| compound | space group | system | theory | remark | smallest-magnitude principal value of the ⁴⁷Ti hyperfine tensor [MHz] | principal value of A(⁴⁷Ti) with the second-largest magnitude [MHz] | ⁴⁷Ti principal hyperfine coupling constant (largest in magnitude) [MHz] | core-polarization (CP) term of the ⁴⁷Ti contact hyperfine interaction [MHz] |
|---|---|---|---|---|---|---|---|---|
| monoclinic hafnium oxide | P2₁/c, no. 14 | complex of a Ti dopant on a Hf site and interstitial O, charge +1, spin 1/2, about C1 symmetry, nucleus: Ti with 7 O at 1.88 to 2.28 Å, part of the defect, 2.96 Å from the atom with the most spin | HSE06 | transition-metal guests' couplings missed their lab check | 0.40 | 0.55 | 0.75 | -0.33 |
| HfZrO4 | Pc | Al on Zr's site next to Ti on Hf's site, polar orthorhombic phase, Hf and Zr in alternate (001) planes, charge -2, spin 1/2, about C1 symmetry, nucleus: Ti with 6 O at 2.02 to 2.20 Å, part of the defect and with the most spin | HSE06 | transition-metal guests' couplings missed their lab check; much of the isotropic part may be the PAW potential's error; the orbital term is left out, and may be large | 20.8 | 29.5 | 77.9 | 61.3 |